Cu₂PBr (R3m)
functional: DFT (PBE)
enthalpy of formation: 0.0 eV/atom

cobalt aluminum boride (CoAl₂B₆) (R-3m)
functional: DFT (LDA)
remark: not the ground state; doubtful: it includes the strain energy of another functional's geometry
enthalpy of formation: 0.0 eV/atom

GeSb2Te4 (I-4m2)
functional: WC
enthalpy of formation: 0.0 eV/atom
experiment: GeSb2Te4 (layered tetradymite-like, R-3m): formation enthalpy = -79.14 kJ/mol (298 K, silver-saturated, extrapolated from 455-505 K, EMF of galvanic cells)

Mn6GaSn (P-6m2)
functional: DFT (PBE)
remark: not the ground state
enthalpy of formation: 0.1 eV/atom